Formula; Symmetry; Method; Result
monoclinic MnIn2Cl2F2; C2/m; r²SCAN+SOC; "orbital moments (spins along [1 −0.06 0.31], Mn) 0.005 μB; orbital moments (spins along [0.08 0.03 1], Mn) 0.003 μB"
rhombohedral Sc-Fe-Zn compound Sc3Fe8Zn; R3m; r²SCAN+SOC; "orbital moments (spins along c, Zn) -0.003 μB; orbital moments (spins along a, Zn) -0.003 μB"
Co2Pt; C2/m; r²SCAN+SOC; "orbital moments (spins along [−0.70 0 1], Pt) 0.089 μB; orbital moments (spins along b, Pt) 0.099 μB"
monoclinic Co-Ni-Pt compound Co2NiPt8; C2/m; r²SCAN+SOC; "orbital moments (spins along [0.29 0 1], Co) 0.066 μB; orbital moments (spins along [0.29 0 1], Ni) 0.018 μB; orbital moments (spins along [−0.90 0 1], Co) 0.057 μB; orbital moments (spins along [−0.90 0 1], Ni) 0.032 μB"
tetragonal Rb3Mn2Cl2F5; I4/mmm; r²SCAN+SOC; "orbital moments (spins along c, Mn) 0.002 μB; orbital moments (spins along [1 −1 0], Mn) 0.003 μB"
tetragonal Mn-Ru-Zn compound MnRuZn2; I4/mmm; r²SCAN+SOC; "orbital moments (spins along c, Mn) 0.020 μB; orbital moments (spins along c, Ru) 0.034 μB; orbital moments (spins along c, Zn) -0.001 μB; orbital moments (spins along a, Mn) 0.011 μB; orbital moments (spins along a, Ru) 0.039 μB; orbital moments (spins along a, Zn) -0.002 μB"
Ba3Ir2O9; R-3c; r²SCAN+SOC; "orbital moments (spins along c, Ir) -0.039 μB; orbital moments (spins along a, Ir) -0.015 μB"
orthorhombic Sc-Co-Sn compound Sc2Co2Sn; Immm; r²SCAN+SOC; "orbital moments (spins along b, Sc) -0.012 μB; orbital moments (spins along b, Sn) 0.002 μB"